Computed values

PdAuSb8 (C222, No. 21) | DFT-PBE | crystallographic density Dx: 7.979 g/cm³ | mean NN distance: 2.819 Å | a: 6.416 Å | b-axis length: 12.53 Å | unit-cell parameter c: 6.615 Å | mean distance d_avg of the 4 nearest atoms from the Sb site: 3.013 Å
LuOBiS2 (P4/nmm) | PBE+D3(BJ) | crystallographic density Dx: 7.450 g/cm³ | mean NN distance: 2.452 Å | a: 3.860 Å | unit-cell parameter c: 13.88 Å | mean distance d_avg of the 4 nearest atoms from the Lu site: 2.220 Å
CsCl-type MnZn, -1.2% biaxial strain in the (001) plane | DFT-PBE | crystallographic density Dx: 7.212 g/cm³ | mean NN distance: 2.621 Å | distance from zinc to the closest atom in its first coordination shell: 2.621 Å | maximum distance from Zn to its first-shell neighbors: 2.621 Å | out-of-plane strain ε⊥ for the (001) orientation: 2.477 %
Hf2Ge2TeO (P4mm, No. 99) | DFT-PBE | crystallographic density Dx: 9.613 g/cm³ | mean NN distance: 2.627 Å | a: 3.531 Å | unit-cell parameter c: 8.949 Å | first-shell ⟨d⟩ at the Hf site: 2.744 Å
NiCuIn4 (I422) | DFT-PBE | crystallographic density Dx: 8.250 g/cm³ | mean NN distance: 2.766 Å | a: 6.599 Å | unit-cell parameter c: 5.376 Å | mean distance d_avg of the 10 nearest atoms from the Ni site: 2.782 Å
Ba2ZrTiO6 (P4mm) | DFT-PBEsol | crystallographic density Dx: 6.224 g/cm³
NbSi7C8 (P3m1, No. 156) | DFT-PBEsol | crystallographic density Dx: 3.710 g/cm³ | mean NN distance: 1.901 Å | a: 3.103 Å | unit-cell parameter c: 20.69 Å | mean distance d_avg of the 4 nearest atoms from the Nb site: 2.063 Å
AgSiF6 (P-1, No. 2) | DFT-PBE | crystallographic density Dx: 3.857 g/cm³ | mean NN distance: 1.774 Å | a: 4.962 Å | b-axis length: 5.232 Å | unit-cell parameter c: 5.335 Å | mean distance d_avg of the 6 nearest atoms from the Si site: 1.727 Å
B2 NiTi (Pm-3m, No. 221) | DFT-PBE | crystallographic density Dx: 6.490 g/cm³ | mean NN distance: 2.607 Å | a: 3.010 Å | mean distance d_avg of the 8 nearest atoms from the Ti site: 2.607 Å; vs experiment: density = 6.45 g/cm³ (austenite), a = 3.015 Å (B2, 298 K)
MnAl2O4 spinel (Fd-3m, No. 227) | DFT (r2SCAN) (remark: not the ground state) | crystallographic density Dx: 4.172 g/cm³ | mean NN distance: 1.936 Å | a: 8.196 Å | mean distance d_avg of the 6 nearest atoms from the Al site: 1.924 Å; vs experiment: density = 4.04 g/cm³ (spinel, X-ray density), a = 8.27 Å (galaxite (spinel))
BaNi2PbSi (I4mm, No. 107) | DFT-PBE | crystallographic density Dx: 7.191 g/cm³ | mean NN distance: 2.577 Å | a: 4.319 Å | unit-cell parameter c: 12.13 Å | mean distance d_avg of the 4 nearest atoms from the Pb site: 2.628 Å
Sc2PCl3 (P4/mmm, No. 123) | DFT-PBE | crystallographic density Dx: 2.741 g/cm³ | mean NN distance: 2.544 Å | a: 5.240 Å | unit-cell parameter c: 5.012 Å | first-shell ⟨d⟩ at the Cl site: 2.563 Å
PbHgSTe (P3m1, No. 156) | DFT-PBE | crystallographic density Dx: 6.563 g/cm³ | mean NN distance: 2.807 Å | a: 4.340 Å | unit-cell parameter c: 8.802 Å | mean distance d_avg of the 4 nearest atoms from the Pb site: 3.124 Å
KLaZr2O6 (P4/mmm) | DFT (LDA) | crystallographic density Dx: 5.568 g/cm³ | mean NN distance: 2.200 Å | a: 4.060 Å | unit-cell parameter c: 8.259 Å | mean distance d_avg of the 6 nearest atoms from the Zr site: 2.058 Å
Pd3In4 (I4/mmm) | DFT (LDA) | crystallographic density Dx: 10.43 g/cm³ | mean NN distance: 2.795 Å | a: 3.274 Å | unit-cell parameter c: 23.13 Å | mean distance d_avg of the 12 nearest atoms from the Pd site: 2.940 Å
Hf4ZnPbC2 (P-6m2, No. 187) | DFT-PBE | crystallographic density Dx: 12.05 g/cm³ | mean NN distance: 2.478 Å | a: 3.330 Å | unit-cell parameter c: 14.51 Å | mean distance d_avg of the 3 nearest atoms from the Hf site: 2.283 Å
In2CrF4 (I4/mmm, No. 139) | DFT (r2SCAN) | crystallographic density Dx: 4.847 g/cm³ | mean NN distance: 2.235 Å | a: 4.041 Å | unit-cell parameter c: 15.01 Å | mean distance d_avg of the 6 nearest atoms from the Cr site: 1.995 Å
AlBAs2 (Cm, No. 8) | DFT-PBE | crystallographic density Dx: 4.185 g/cm³ | mean NN distance: 2.175 Å | a: 13.83 Å | b-axis length: 3.600 Å | unit-cell parameter c: 6.488 Å | angle between the a and c axes of the conventional cell: 112.8 deg
tausonite (SrTiO3), +1% biaxial strain in the (001) plane | DFT-PBEsol | crystallographic density Dx: 5.080 g/cm³ | mean NN distance: 2.114 Å | distance from titanium to the closest atom in its first coordination shell: 1.937 Å | maximum distance from Ti to its first-shell neighbors: 1.967 Å | out-of-plane strain ε⊥ for the (001) orientation: -0.573 %; vs experiment: unstrained SrTiO3 (Pm-3m): density = 5.1 g/cm³
AlB3As4 (C2/m) | PBE+D3(BJ) | crystallographic density Dx: 4.859 g/cm³ | mean NN distance: 1.972 Å | a: 24.62 Å | b-axis length: 3.305 Å | unit-cell parameter c: 6.114 Å | angle between the a and c axes of the conventional cell: 99.44 deg
rock-salt InAs (Fm-3m) | DFT-PBEsol | crystallographic density Dx: 6.971 g/cm³ | mean NN distance: 2.827 Å | a: 5.654 Å | shortest In–X distance (X any atom): 2.827 Å; vs experiment: InAs (cubic, F-43m): density = 5.667 g/cm³ (300 K)
ScLuIn2O6 (P-3m1, No. 164) | DFT-PBE | crystallographic density Dx: 6.631 g/cm³ | mean NN distance: 2.142 Å | a: 3.562 Å | unit-cell parameter c: 12.44 Å | mean distance d_avg of the 5 nearest atoms from the In site: 2.101 Å
SnCSe4 (C2, No. 5), at 7.5 GPa | DFT-PBEsol | crystallographic density Dx: 6.566 g/cm³ | mean NN distance: 2.231 Å | first-shell ⟨d⟩ at the Se site: 2.344 Å
CuCoNi (I4mm, No. 107) | DFT-PBEsol | crystallographic density Dx: 9.372 g/cm³ | mean NN distance: 2.425 Å | a: 2.461 Å | unit-cell parameter c: 10.60 Å | mean distance d_avg of the 12 nearest atoms from the Cu site: 2.498 Å